Q: What does HSE06 give for the Ta_i defect in α-Al2O3 (charge +2, spin 1/2, about Ci symmetry, nucleus: Al with 6 O at 1.82 to 2.02 Å, 3.71 Å from the atom with the most spin, mean of 4 alike) (remark: this charge is never the stable one; the isotropic part lacks core polarization)?
A: The smallest-magnitude principal component of A(²⁷Al) is 8.55 MHz, the ²⁷Al principal hyperfine constant A_ii (middle in magnitude) is 8.61 MHz and the largest-magnitude principal value of the ²⁷Al hyperfine tensor is 10.9 MHz.

Q: What does HSE06 give for the Be_Al-B_Al complex in 2H-AlN (charge 0, spin 1/2, about C1 symmetry, nucleus: Al with 4 N at 1.87 to 1.95 Å, 1.95 Å from the atom with the most spin) (remark: the isotropic part lacks core polarization)?
A: The smallest-magnitude principal component of A(²⁷Al) is -24.6 MHz, the ²⁷Al principal hyperfine constant A_ii (middle in magnitude) is -26.8 MHz and the largest-magnitude principal value of the ²⁷Al hyperfine tensor is -27.4 MHz.